Formula  System  Method  Remark  Quadrupole coupling C_Q of ¹¹⁵In [MHz]  Field-gradient asymmetry η
amorphous In-Ga-Zn oxide (In:Ga:Zn = 2:1:3)  In atom (with a share of the trapped electrons; neighbours O at 2.07, 2.11, 2.21 and 2.64 Å; nearest metal In at 2.74 Å; 3.52 Å from the defect) at interstitial H (charge -1; as a hydroxyl; nearest metals Zn at 2.4 Å, Zn at 2.5 Å, Ga at 2.5 Å, In at 2.8 Å and Ga at 3.0 Å)  HSE06 on r2SCAN geometries  such values missed their lab check, which had only other elements; a learned potential made the glass; metals trap two of the electrons, and in HSE06 such forms are almost never as stable as charge +1; includes a lasting rearrangement of the glass  -315  0.84